Simulation summary

| formula | case | method | remark | band position (harmonic approximation) [1/cm] | harmonic frequency ω of the deuterated analog (D for H) [1/cm] |
|---|---|---|---|---|---|
| hydroxylated α-cristobalite SiO2(101) (single silanols, 4.9 OH/nm²) | band of the Si-O stretch of OH bonded to Hf and Si (one mode per cell) at the reacting site after the step O-H* + Hf(NEt2)4 → O-Hf(NEt2)3* + HNEt2, cell area 1.6 nm² | r2SCAN+rVV10 | such values missed their lab check in r2SCAN+rVV10; the product may have lower forms | 875 | 874 |